First-principles data

Q: What does vdW-DF-C09 give for TiN (Fm-3m, no. 225) (on the lattice of TiC)?
A: The mean density of states in a window of roughly ±0.2 eV centred on EF is 0.444 states/eV per atom and the ⟨vF⟩ is 6.802 10⁵ m/s.

Task: estimate the PBEsol result for CrTiC2 (R-3m, no. 166).
Answer: mean density of states in a window of roughly ±0.2 eV centred on EF 0.488 states/eV per atom, ⟨vF⟩ 2.813 10⁵ m/s, shear modulus (VRH average) 211.1 GPa, Hill Young's modulus EH 515.9 GPa, C11 576.0 GPa and C12 172.0 GPa